Compound & Space group & System & Functional & Remark & S (900 K, doping 1e+18 cm⁻³) [μV K⁻¹] & S (900 K, doping 1e+19 cm⁻³) [μV K⁻¹] & S (900 K, doping 1e+20 cm⁻³) [μV K⁻¹] & S (900 K, doping 1e+21 cm⁻³) [μV K⁻¹] \\
\hline
Ba2Sb2O2Se3 & #12 & n-type carriers & r²SCAN+SOC & The undoped crystal's own electrons and holes change the coefficient by 10 μV/K or more up to 10¹⁸ per cm³ at 900 K, and the second set's often at heavier doping and lower temperature too. Those values hang on the gap, and on giving electrons and holes the same relaxation time. r2SCAN usually makes a gap too narrow. HSE06 gives these bands a gap of 1.39 eV & -617 & -448 & -249 & -52 \\
BaMg2Se3 & Immm & holes & HSE06+SOC & - & 610 & 414 & 243 & 159 \\
Ba5P4 & #64 & p-type transport & r²SCAN+SOC & The undoped crystal's own electrons and holes change the coefficient by 10 μV/K or more up to 10¹⁸ per cm³ at 900 K, and the second set's often at heavier doping and lower temperature too. Those values hang on the gap, and on giving electrons and holes the same relaxation time. r2SCAN usually makes a gap too narrow. HSE06 gives these bands a gap of 1.52 eV & 579 & 494 & 301 & 116 \\
In2S & #157 & n-type carriers & r²SCAN+SOC & The undoped crystal's own electrons and holes change the coefficient by 10 μV/K or more up to 10²⁰ per cm³ at 300 K, up to 10²⁰ at 600 K and up to 10²¹ at 900 K, and the second set's often at heavier doping and lower temperature too. Those values, of which some even have their sign reversed, hang on the overlap, and on giving electrons and holes the same relaxation time. r2SCAN can close a real gap. HSE06 gives these bands no gap & 44 & 43 & 30 & -77 \\
Bi2Te2O7 & #12 & p-type transport & r²SCAN+SOC & - & 753 & 555 & 357 & 160 \\
SeS & C2 & holes & HSE06+SOC & - & 721 & 523 & 327 & 155 \\
Bi4In2S9 & P-3c1 & holes & HSE06+SOC & - & 474 & 389 & 202 & 66 \\
CaTe2F10 & C2/c & holes & r²SCAN+SOC & The holes are so heavy that they may hop rather than move in bands, which the calculation assumes & 847 & 649 & 451 & 256 \\
MgZnTe2 & #8 & p-type transport & HSE06+SOC & - & 648 & 450 & 258 & 94 \\
Ca(HSeO3)2·H2O & #2 & n-type carriers & r²SCAN+SOC & - & -709 & -510 & -312 & -117 \\
Zn2In2S5 & #186 & p-type transport & HSE06+SOC & - & 445 & 444 & 247 & 52 \\
PbTiO4 & I41md & electrons & r²SCAN+SOC & - & -640 & -442 & -252 & -107 \\